Ba<sub>3</sub>Ti<sub>2</sub>S<sub>7</sub> (barium titanium sulfide) (space group I4/mmm, No. 139), Cl-on-S substitution (site 3 of 3), site fraction 1/14 by HSE06 hybrid DFT -> computed largest energy gap near the Fermi level 0.370 eV, computed ε(lowest unoccupied) − ε(highest occupied) 0.000 eV
ScTaO<sub>4</sub> (scandium tantalum oxide) (space group Pmn2<sub>1</sub>, No. 31), (100) slab, film 7.8 angstroms in thickness by DFT (PBEsol) -> E<sub>vac</sub> − E<sub>VBM</sub> 7.45 eV
intermetallic CeCuAl (space group P-62m, No. 189) by rev-vdW-DF2 -> N(E) within ~0.2 eV of E<sub>F</sub> 2.591 states/eV per atom, spin polarization near the Fermi level 55.01 %, largest local magnetic moment (spin contribution) 0.436 μB
rhombohedral Al<sub>4</sub>C<sub>3</sub> (space group R-3m, No. 166), Ir-on-Al substitution (4-fold site), site fraction 1/36 by HSE06 hybrid DFT (remark: doubtful: a label or description may not fit the structure that was computed) -> average distance from the impurity site to the 4 nearest atoms 2.121 Å
intermetallic Ru<sub>4</sub>BeSn<sub>7</sub> (space group Cm, No. 8), middle pair by TM -> N(E) within ~0.4 eV of E<sub>F</sub> 0.594 states/eV per atom
Na<sub>2</sub>NiFeF<sub>7</sub> weberite, neutral Fe vacancy, calculated in a cell of 44 atoms by HSEsol (remark: not the ground state; doubtful: the run may have ended in a false, metastable or unconverged electronic or spin state) -> computed largest energy gap near the Fermi level 1.087 eV, computed ε(lowest unoccupied) − ε(highest occupied) 0.000 eV
KNaTiF6 (space group P312) by DFT (PBEsol) -> computed largest energy gap near the Fermi level 5.154 eV, computed ε(lowest unoccupied) − ε(highest occupied) 5.154 eV
Zr<sub>4</sub>Rh<sub>4</sub>SbAs<sub>3</sub> (space group P-43m, No. 215) by PET-MAD-S 1.6 (machine-learned potential) -> Hill shear modulus 56.69 GPa, VRH-averaged elastic modulus E 150.7 GPa, maximum zone-centre vibrational frequency of the computational cell 240.5 cm-1, energy relative to the composition-weighted average of ZrRhSb and ZrRhAs in their F-43m forms 10.55 meV atom⁻¹, ν (Hill average) 0.329, polycrystalline P-wave velocity 5.262 km s⁻¹